Computed values

According to HSE06 at r²SCAN's lattice, Sc$_{\mathrm{Hf}}$–C$_{\mathrm{O}}$ in m-HfO$_{2}$ (defect charge +1, O site with CN = 3, C1 point symmetry) (remark: the ground state's spin is unsure) has a C-O bond distance at the defect site of 1.307 angstrom. At the r²SCAN+rVV10 level, a C atom (bonded to O and Co; one of 4 alike) of intact adsorbed dicobalt hexacarbonyl tert-butylacetylene on O-covered Ir(111) (0.25 ML, fcc sites, 2×2) (areal coverage of 0.98 per square nanometer) (remark: at best metastable, as a reacted form is lower) shows a bond length d(C-O) of 1.14 angstrom, a bond length d(C-Co) of 1.78 angstrom and a z − z(top heavy atom of the adsorbate-free surface) of 4.1 angstrom.